C on O's site with added F near the interface of amorphous SiO2 on amorphous InGaZnO4, 1.7 Å into the amorphous InGaZnO4 from interface 1; TASK (remark: one site in one model; a metastable level in HSE06; the glass itself may hold the carrier; the passivant doesn't stay bonded at the defect; includes a wider rearrangement of the stack; the same calculation in HSE06 missed its lab check); 0/-1 CTL referenced to the VBM of amorphous InGaZnO$_{4}$: 1.98 eV